densified amorphous SiO2, reaction Si-O + HF → Si-F + H-O of one molecule with one Si-O bond, at one 1.64 Å bond picked for a low product, with the attacked Si bonded to 4 O, and the leaving O to 2 Si at an angle of 123° to the bond by PBE0-D3(BJ) on r2SCAN+rVV10 geometries (remark: the glass is a bond-switching model) => computed zone-center band gap of the bare supercell before adding the molecule 8.34 eV, computed zone-centre energy gap of the cell before the neighbouring molecule reacts 8.33 eV, computed E_g(Γ) of the product cell 8.27 eV
SiOₓ glass (x = 1.75, simulated as Si40O70), reaction Si-O + H2O → Si-OH + H-O of one molecule with one Si-O bond, for one representative 1.63 Å Si–O bond, attacked Si coordinated by 4 O, leaving O by 2 Si, Si–O–Si angle 139° by PBE0-D3(BJ) on r2SCAN+rVV10 geometries (remark: the glass is a bond-switching model; the highest of 2 saddles; a higher saddle may lie on the way) => computed band gap E_g at Γ for the transition structure 6.55 eV
a-SiO2 with OH:Si = 1:6 (Si36O75H6 cell), reaction Si-O + HCl → Si-Cl + H-O of one molecule with one Si-O bond, for one representative 1.64 Å Si–O bond, attacked Si coordinated by 4 O, leaving O by 2 Si, Si–O–Si angle 132° by PBE0-D3(BJ) on r2SCAN+rVV10 geometries (remark: the glass is a bond-switching model; the highest of 2 saddles) => computed band gap E_g at Γ for the transition structure 6.96 eV
glassy Nb2O5, reaction Nb-O + H2O → Nb-OH + H-O of one molecule with one Nb-O bond, single site chosen for a low-energy TS and product: bond length 1.86 Å, Nb under attack bound to 5 O, departing O bound to 2 Nb with a bond angle of 110° by PBE0-D3(BJ) on r2SCAN+rVV10 geometries (remark: a learned potential made the glass) => computed zone-center band gap of the bare supercell before adding the molecule 4.89 eV, computed zone-centre energy gap of the cell before the neighbouring molecule reacts 4.86 eV
borophosphosilicate glass with three B and two P to 14 Si (modelled as Si28B6P4O75), reaction P-O + HF → P-F + H-O of one molecule with one P-O bond, at one 1.56 Å bond picked as typical, with the attacked P bonded to 4 O, and the leaving O to 1 P and 1 Si at an angle of 151° to the bond by PBE0-D3(BJ) on r2SCAN+rVV10 geometries (remark: the glass is a bond-switching model; the highest of 3 saddles; the H passes by way of another atom; a higher saddle may lie on the way) => computed band gap E_g at Γ for the transition structure 7.56 eV
silicon oxycarbide (amorphous, 9 at% C, 0 at% H, model formula Si42C10O64), reaction Si-O + H2 → Si-H + H-O of one molecule with one Si-O bond, one site picked for a low-lying TS, d(Si–O) = 1.7 Å, ∠Si–O–Si = 125°, attacked Si bound to 3 O + 1 C, leaving O to 2 Si by PBE0-D3(BJ) on r2SCAN+rVV10 geometries (remark: the glass is a bond-switching model) => computed zone-center band gap of the bare supercell before adding the molecule 7.16 eV, computed zone-centre energy gap of the cell before the neighbouring molecule reacts 7.19 eV, computed band gap E_g at Γ for the transition structure 7.37 eV, computed E_g(Γ) of the product cell 7.44 eV
hydrogenated amorphous silicon carbonitride (SiCN:H) with 39% H (modelled as Si36N22C28H54), reaction Si-H + CH3OH → Si-OCH3 + H2 of one molecule with one Si-H bond, at one 1.49 Å bond picked for a low transition state, with the attacked Si bonded to 1 H, 2 N and 1 C, and the leaving H to 1 Si by PBE0-D3(BJ) on r2SCAN+rVV10 geometries (remark: the glass is a bond-switching model) => computed zone-center band gap of the bare supercell before adding the molecule 5.49 eV, computed zone-centre energy gap of the cell before the neighbouring molecule reacts 5.57 eV, computed band gap E_g at Γ for the transition structure 4.90 eV, computed E_g(Γ) of the product cell 5.57 eV
glassy Al2O3, reaction Al-O + H2O → Al-OH + H-O of one molecule with one Al-O bond, attack at the Al of one AlO5 unit, 1.78 Å bond taken as typical, leaving O shared by 3 Al at 129° and 136° to this bond by PBE0-D3(BJ) on r2SCAN+rVV10 geometries (remark: a learned potential made the glass; the attacked bond doesn't fully break; a higher saddle may lie on the way) => computed band gap E_g at Γ for the transition structure 6.10 eV
glassy Si3N4, reaction Si-N + HCl → Si-Cl + H-N of one molecule with one Si-N bond, for cleavage of one 1.66 Å bond chosen for its low final-state energy, with attack on Si bound to 4 N and the leaving N bridging 3 Si at 113° and 121° to the cleaved bond by PBE0-D3(BJ) on r2SCAN+rVV10 geometries (remark: a learned potential made the glass) => computed zone-center band gap of the bare supercell before adding the molecule 5.17 eV
glassy GeSe2, reaction Se-Se + HF → Se-F + H-Se of one molecule with one Se-Se bond, at one 2.31 Å bond picked as typical, with the attacked Se bonded to 1 Se and 1 Ge, and the leaving Se to 1 Se and 1 Ge at an angle of 100° to the bond by PBE0-D3(BJ) on r2SCAN+rVV10 geometries (remark: a learned potential made the glass; the attacked bond doesn't fully break) => computed band gap E_g at Γ for the transition structure 2.23 eV, computed E_g(Γ) of the product cell 2.20 eV
amorphous SiOCN with 11% H (modelled as Si40O40N18C10H14), reaction Si-O + HF → Si-F + H-O of one molecule with one Si-O bond, at one 1.66 Å bond picked as typical, with the attacked Si bonded to 2 O, 1 N and 1 C, and the leaving O to 2 Si at an angle of 120° to the bond by PBE0-D3(BJ) on r2SCAN+rVV10 geometries (remark: the glass is a bond-switching model; the attacked bond doesn't fully break) => computed band gap E_g at Γ for the transition structure 6.15 eV, computed E_g(Γ) of the product cell 6.10 eV
glassy Si2N2O, reaction Si-N + H2 → Si-H + H-N of one molecule with one Si-N bond, one site selected as typical, initial bond length 1.73 Å, attacked Si linked to 1 O and 3 N, leaving-group N to 3 Si at 86° and 119° to the bond being broken by PBE0-D3(BJ) on r2SCAN+rVV10 geometries (remark: a learned potential made the glass) => computed zone-center band gap of the bare supercell before adding the molecule 5.91 eV, computed zone-centre energy gap of the cell before the neighbouring molecule reacts 5.93 eV
glassy Ta2O5, reaction Ta-O + HF → Ta-F + H-O of one molecule with one Ta-O bond, attack at the Ta of one TaO6 unit, 1.9 Å bond taken as typical, leaving O shared by 3 Ta at 125° and 140° to this bond by PBE0-D3(BJ) on r2SCAN+rVV10 geometries (remark: a learned potential made the glass; the molecule splits at another bond first; the attacked bond doesn't fully break) => computed E_g(Γ) of the product cell 5.41 eV
glassy HfO2, reaction Hf-O + HBr → Hf-Br + H-O of one molecule with one Hf-O bond, single representative site, r(Hf–O) = 2.21 Å, 6 O on the attacked Hf, 4 Hf on the leaving O, angles to the bond 92°/97°/121° by PBE0-D3(BJ) on r2SCAN+rVV10 geometries (remark: a learned potential made the glass) => computed zone-center band gap of the bare supercell before adding the molecule 6.11 eV
glassy AlN, reaction Al-N + H2 → Al-H + H-N of one molecule with one Al-N bond, for cleavage of one 1.79 Å bond chosen for its low final-state energy, with attack on Al bound to 4 N and the leaving N bridging 3 Al at 107° and 136° to the cleaved bond by r2SCAN+rVV10 (remark: a learned potential made the glass) => computed zone-center band gap of the bare supercell before adding the molecule 2.61 eV, computed zone-centre energy gap of the cell before the neighbouring molecule reacts 2.70 eV
porous organosilicate glass (SiCOH) with two methyl groups to three Si (modelled as Si27C18O45H54), reaction Si-O + NH3 → Si-NH2 + H-O of one molecule with one Si-O bond, at one 1.62 Å bond picked as typical, with the attacked Si bonded to 3 O and 1 C, and the leaving O to 2 Si at an angle of 141° to the bond by PBE0-D3(BJ) on r2SCAN+rVV10 geometries (remark: the glass is a bond-switching model) => computed zone-center band gap of the bare supercell before adding the molecule 7.82 eV, computed zone-centre energy gap of the cell before the neighbouring molecule reacts 6.69 eV, computed band gap E_g at Γ for the transition structure 6.99 eV, computed E_g(Γ) of the product cell 7.13 eV
amorphous silicon nitride with 20 at.% incorporated H (SiN:H, simulated as Si44N62H26), reaction Si-H + HBr → Si-Br + H2 of one molecule with one Si-H bond, one representative scissile bond of 1.48 Å, first coordination shells: 1 H and 3 N around the attacked Si, 1 Si around the leaving H by PBE0-D3(BJ) on r2SCAN+rVV10 geometries (remark: the glass is a bond-switching model) => computed zone-center band gap of the bare supercell before adding the molecule 6.01 eV, computed zone-centre energy gap of the cell before the neighbouring molecule reacts 5.97 eV, computed band gap E_g at Γ for the transition structure 4.39 eV, computed E_g(Γ) of the product cell 5.95 eV
hydrogenated amorphous silicon (a-Si:H) containing 10% hydrogen (H12Si108 supercell), reaction Si-H + H2 → Si-H + H2 of one molecule with one Si-H bond, attack on Si at one representative 1.5 Å bond, its nearest-neighbour distances being 1.50 Å to H and 2.38, 2.39 and 2.41 Å to Si, with the outgoing H attached to 1 Si by PBE0-D3(BJ) on r2SCAN+rVV10 geometries (remark: a learned potential made the glass) => computed zone-center band gap of the bare supercell before adding the molecule 2.23 eV, computed zone-centre energy gap of the cell before the neighbouring molecule reacts 2.23 eV, computed band gap E_g at Γ for the transition structure 2.18 eV, computed E_g(Γ) of the product cell 2.23 eV
borosilicate glass (Si30B8O72 model, Si:B = 15:4), reaction B-O + HF → B-F + H-O of one molecule with one B-O bond, one typical scissile bond of 1.36 Å, first coordination shell of the attacked B: 3 O, of the leaving O: 1 B and 1 Si subtending 145° by r2SCAN+rVV10 (remark: the glass is a bond-switching model) => computed zone-center band gap of the bare supercell before adding the molecule 6.21 eV, computed zone-centre energy gap of the cell before the neighbouring molecule reacts 6.18 eV
amorphous SiBCN network in which 8% of the atoms are hydrogen (simulation cell Si28B24N54C8H10), reaction Si-N + H2O → Si-OH + H-N of one molecule with one Si-N bond, at one 1.81 Å bond picked for a low product, with the attacked Si bonded to 4 N, and the leaving N to 2 B and 1 Si at angles of 98° and 110° to the bond by PBE0-D3(BJ) on r2SCAN+rVV10 geometries (remark: the glass is a bond-switching model; this glass's gap and easiest reactions may be those of defects; the molecule splits at another bond first) => computed E_g(Γ) of the product cell 4.30 eV
amorphous Al2SiO5, reaction Si-O + H2O → Si-OH + H-O of one molecule with one Si-O bond, at one 1.66 Å bond picked as typical, with the attacked Si bonded to 4 O, and the leaving O to 1 Si and 2 Al at angles of 106° and 116° to the bond by PBE0-D3(BJ) on r2SCAN+rVV10 geometries (remark: a learned potential made the glass; the highest of 2 saddles; the attacked bond doesn't fully break; a higher saddle may lie on the way) => computed band gap E_g at Γ for the transition structure 6.50 eV
Si32C16O48H32 supercell representing OSG (SiCOH) with one CH2 bridge per three oxygen bridges, reaction Si-C + HCl → Si-Cl + H-C of one molecule with one Si-C bond, one site picked for a low-lying TS, d(Si–C) = 1.87 Å, attacked Si bound to 2 O + 2 C, leaving C to 2 H + 2 Si, ∠Si–C–X = 109°, 110°, 111° by PBE0-D3(BJ) on r2SCAN+rVV10 geometries (remark: the glass is a bond-switching model) => computed zone-center band gap of the bare supercell before adding the molecule 7.17 eV, computed zone-centre energy gap of the cell before the neighbouring molecule reacts 7.27 eV, computed band gap E_g at Γ for the transition structure 6.01 eV, computed E_g(Γ) of the product cell 7.25 eV
glassy Hf2Si2O5N2, reaction Si-O + HF → Si-F + H-O of one molecule with one Si-O bond, at one 1.59 Å bond picked as typical, with the attacked Si bonded to 2 O and 2 N, and the leaving O to 1 Si and 1 Hf at an angle of 171° to the bond by PBE0-D3(BJ) on r2SCAN+rVV10 geometries (remark: a learned potential made the glass) => computed zone-center band gap of the bare supercell before adding the molecule 4.85 eV, computed zone-centre energy gap of the cell before the neighbouring molecule reacts 4.83 eV
glassy ZrO2, reaction Zr-O + HCl → Zr-Cl + H-O of one molecule with one Zr-O bond, single 2 Å bond picked for low TS energy, attacked Zr 6-fold coordinated by O, leaving O 2-fold coordinated by Zr, bond angle at that O 146° by PBE0-D3(BJ) on r2SCAN+rVV10 geometries (remark: a learned potential made the glass; the molecule falls apart with next to no barrier; the attacked bond doesn't fully break) => computed E_g(Γ) of the product cell 5.84 eV